r2SCAN run on AsSeCl, neutral Cl vacancy in a sheet, 36-atom cell finished: theoretical largest gap near EF = 1.064 eV, theoretical occupied-unoccupied gap = 0.307 eV
HSE06 run on Al₈AsSb₇ (P3m1), B replacing Al (B_Al) (site 6 of 8), 1 of 32 replaced finished: theoretical largest gap near EF = 0.780 eV, theoretical occupied-unoccupied gap = 0.780 eV